[DFT-r2SCAN] GdCuO2 (space group P63/mmc), at 4.5 GPa: average volume per atom = 15.5 Å3/atom
[SevenNet-l3i5 (machine-learned potential)] Mo1 Ru1 W1 (space group #129): average volume per atom = 15.4 Å3/atom
[r²SCAN+SOC] Ba1 Bi1 Ca1 Ge1 (space group #47): average volume per atom = 31.8 Å3/atom
[DFT-PBEsol] Mo5 W1 (space group #12): average volume per atom = 15.4 Å3/atom